Computed values

[HSE06 hybrid DFT] Hf4RhPd in Cmmm, (100) surface, 9.2 Å film: workfunction = 3.93 eV
[DFT-LDA] Mn2 O6 Pb1 in P-31m, (11-20) surface, 4.9 Å film (remark: not the ground state): workfunction = 6.02 eV
[r2SCAN+SOC] Ta5Ru6Pt in Immm, (001) surface, 6.3 Å film: workfunction = 4.82 eV
[r2SCAN+SOC] Cu2 Hf1 Sc3 in P4/mmm, (110) surface, 6.8 Å film: workfunction = 3.42 eV
[HSE06 hybrid DFT] TiNb2N3 in P-6m2, (11-20) surface, 4.4 Å film: workfunction = 3.83 eV
[r2SCAN meta-GGA] Mo5 Ta1 W4 in P4/mmm, (101) surface, 12.4 Å film: workfunction = 3.94 eV
[r2SCAN+D3(BJ)-ATM] Cu2 Hf2 Pd1 in P4/mbm, (100) surface, 13.6 Å film: workfunction = 3.76 eV
[rev-vdW-DF2] Ag1 Pt1 Sc1 in P4/nmm, (001) surface, 8.7 Å film: workfunction = 4.87 eV
[GAM] K2PdNiH6 in P-3m1, (11-20) surface, 11.2 Å film: workfunction = 2.37 eV
[r2SCAN meta-GGA] Ag5 Mg1 Sr1 in I-4m2, (100) surface, 7.2 Å film (remark: doubtful): workfunction = 3.95 eV
[r2SCAN meta-GGA] Sc2AsSe in R-3m, (11-20) surface, 5.7 Å film: workfunction = 3.55 eV
[rVV10] La1 P2 Rh2 in P4/nmm, (100) surface, 12.5 Å film: workfunction = 4.06 eV
[HSEsol] Bi1 In1 Mg1 in F-43m, (110) surface, 9.9 Å film (remark: doubtful): workfunction = 3.92 eV
[r2SCAN meta-GGA] In1 Ir1 O4 in I4_1md, (110) surface, 7.0 Å film: workfunction = 6.21 eV
[r2SCAN meta-GGA] Cd1 Se2 Sn1 in P4/mmm, (110) surface, 11.6 Å film: workfunction = 4.22 eV
[DFT (PBEsol)] Rh3Ga in I4/mmm, (100) surface, 5.7 Å film: workfunction = 4.97 eV